Al2 S1 Si1 (I-42d, no. 122) was studied in MS-PBEl, where its E_f equals -0.38 eV/atom. Within DFT-PBEsol, Ru6CuIr2Co6 (Cm) (remark: not the ground state) is found to have an E_f of 0.18 eV/atom. O7 Sc2 Zr2 (C2/m, no. 12) was studied in DFT-r2SCAN, where its E_f equals -3.67 eV/atom. Ag1 In4 Y5 (P4/mmm, no. 123) was studied in DFT-PBEsol, where its E_f equals -0.52 eV/atom. C1 In1 Ti1 V1 (P6₃mc, no. 186) was studied in DFT-HSE06 (remark: doubtful: it includes the strain energy of another functional's geometry), where its E_f equals -0.63 eV/atom. Within OFR2, Au2 Ca2 Ga1 Mg3 (Cm, no. 8) (remark: doubtful: it includes the strain energy of another functional's geometry) is found to have an E_f of -0.52 eV/atom. Al1 Co1 Ir2 (P3m1, no. 156) was studied in DFT (LDA) (remark: doubtful: it includes the strain energy of another functional's geometry), where its E_f equals -0.17 eV/atom. Ba2 Mg1 O6 Se1 (Fm-3m, no. 225) was studied in DFT (LDA) (remark: doubtful: it includes the strain energy of another functional's geometry), where its E_f equals -2.49 eV/atom.